## SrPbSb2O4Cl2 in Amm2
optB86b-vdW results
ΔE$_{f}$: -1.94 eV/atom

## In$_{3}$Ga$_{2}$Al$_{2}$As$_{7}$ in I$\bar{4}$m2, #119
LDA results
ΔE$_{f}$: -0.31 eV/atom

## TaGaAl$_{2}$ in I4/mmm, #139
HSE06 results
ΔE$_{f}$: -0.38 eV/atom

## La2Y4SnSiC2 in I4/mmm
PET-MAD-S 1.6 (machine-learned potential) results
ΔE$_{f}$: -0.62 eV/atom

## WTi$_{2}$Pt in P4/mmm, #123
LDA results
ΔE$_{f}$: -0.58 eV/atom

## InGa$_{2}$AlAs$_{4}$ in I$\bar{4}$2m, #121
TM results
ΔE$_{f}$: -0.29 eV/atom

## NiZnGa in Amm2, #38
r²SCAN+rVV10 results
ΔE$_{f}$: -0.27 eV/atom

## Zr$_{3}$CN$_{2}$ in P$\bar{6}$2m, #189
WC results
remark: doubtful: it includes the strain energy of another functional's geometry
ΔE$_{f}$: -1.11 eV/atom

## TiSn$_{2}$S$_{6}$ in P$\bar{3}$1m, #162
r²SCAN+D3(BJ) results
ΔE$_{f}$: -0.85 eV/atom

## NaBeN in P6$_{3}$/mmc, #194
MACE-MPA-0 (machine-learned potential) results
ΔE$_{f}$: -0.52 eV/atom

## Sn$_{2}$GeSi in Pmm2, #25
PET-OMat-S (machine-learned potential) results
ΔE$_{f}$: 0.12 eV/atom

## BaSr$_{7}$Au$_{4}$ in P3m1, #156
PBEsol results
ΔE$_{f}$: -0.47 eV/atom

## AlB$_{3}$N$_{2}$As$_{2}$ in Cmm2, #35
HSE06 results
ΔE$_{f}$: 0.04 eV/atom

## TaNbMoAu in F$\bar{4}$3m, #216
WC results
ΔE$_{f}$: 0.05 eV/atom

## SnWO$_{5}$ in Cm, #8
AM05 results
ΔE$_{f}$: -1.72 eV/atom

## Ga3Al3N4As2 in P3m1
r2SCAN results
ΔE$_{f}$: -0.50 eV/atom

## Mn$_{2}$CoIn in P4mm, #99
MACE-MPA-0 (machine-learned potential) results
ΔE$_{f}$: 0.09 eV/atom

## TiTa$_{2}$Sb in P4$_{2}$/mmc, #131
optB88-vdW results
remark: doubtful: it includes the strain energy of another functional's geometry
ΔE$_{f}$: -0.11 eV/atom

## ZnAl$_{2}$Te$_{4}$ in P$\bar{4}$2m, #111
r2SCAN results
ΔE$_{f}$: -0.57 eV/atom

## WIr$_{2}$Rh in Cmcm, #63
PBEsol results
ΔE$_{f}$: -0.35 eV/atom

## MnTeF in P3m1, #156
LDA results
remark: not the ground state; doubtful: it includes the strain energy of another functional's geometry
ΔE$_{f}$: -0.88 eV/atom

## K$_{2}$PdCl$_{3}$Br in Amm2, #38
HSE06 results
ΔE$_{f}$: -1.51 eV/atom

## Mg$_{6}$AuGa in I4/mmm, #139
PBEsol results
ΔE$_{f}$: -0.18 eV/atom

## KYIn$_{2}$I$_{3}$Cl$_{3}$ in P1, #1
PBEsol results
ΔE$_{f}$: -1.43 eV/atom

## Pb$_{2}$HgSeS$_{2}$ in C2/c, #15
vdW-DF3-opt1 results
remark: doubtful: it includes the strain energy of another functional's geometry
ΔE$_{f}$: -0.45 eV/atom

## Ta$_{4}$P$_{4}$Te$_{3}$Se in C2, #5
LDA results
remark: doubtful: it includes the strain energy of another functional's geometry
ΔE$_{f}$: -0.54 eV/atom

## Zn$_{2}$CdHgS$_{3}$Se in Pm, #6
PBEsol results
ΔE$_{f}$: -0.58 eV/atom

## Hf$_{2}$SnPbO$_{8}$ in C2, #5
SOGGA results
remark: doubtful: it includes the strain energy of another functional's geometry
ΔE$_{f}$: -2.41 eV/atom

## SrPt$_{2}$Hg$_{3}$ in P6/mmm, #191
mBEEF results
ΔE$_{f}$: -0.35 eV/atom

## YLu$_{3}$Co$_{4}$C$_{4}$ in I$\bar{4}$2m, #121
BEEF-vdW results
ΔE$_{f}$: -0.34 eV/atom

## K$_{2}$TlAsI$_{6}$ in R3, #146
LDA results
ΔE$_{f}$: -1.16 eV/atom

## FeRu$_{2}$In in R$\bar{3}$m, #166
PBEsol results
ΔE$_{f}$: 0.21 eV/atom